oxygen-vacancy–nitrogen complex near the interface of an amorphous HfO2 film on amorphous SiO2, distance from interface 1 into the amorphous SiO2: 0.8 Å | hybrid DFT (HSE06) (remark: one site in one model; shallow levels aren't counted) | thermodynamically stable charge state with E_F at the valence band maximum of amorphous HfO2 1 e | equilibrium defect charge in the n-type limit, E_F = E_C of amorphous HfO2 -1 e
Hf substituting for Al near the a-HfO2/a-Al2O3 interface, a-Al2O3 side, 0.4 Å from interface 1, site with 5 O nearest neighbors | HISS (remark: one site in one model; shallow levels aren't counted) | thermodynamically stable charge state with E_F at the valence band maximum of amorphous HfO2 1 e | equilibrium defect charge in the n-type limit, E_F = E_C of amorphous HfO2 -1 e